First-principles data

orthorhombic Ca2MgO3 (Immm, no. 71) was studied in HSE06+BSE, where its refractive index n at 589 nm with electron-hole interaction equals 1.972.
AgAlS2 (R-3m) (+2% biaxial strain in the (0001) plane) was studied in HSE06+BSE, where its refractive index n at 589 nm with electron-hole interaction equals 2.861. In experiments on unstrained AgAlS2 (chalcopyrite, I-42d), the refractive index is 2.3.
rhombohedral GeIn2MgO6 (R-3, no. 148) was studied in HSE06+BSE, where its refractive index n at 589 nm with electron-hole interaction equals 2.110.
BiNbO4 (C2/c) (-1% biaxial strain in the (001) plane) was studied in HSE06+BSE, where its refractive index n at 589 nm with electron-hole interaction equals 2.647.